Computed values

According to HSE, PbTe (P6₃/mmc) (-1.6% strain applied along the [112̄0] axis) has an average lateral strain of 0.489 %.

According to HSE, Sr2Mn2OTe2F2 (I4/mmm) (-0.5% uniaxial strain along [110]) has an average lateral strain of 0.162 %.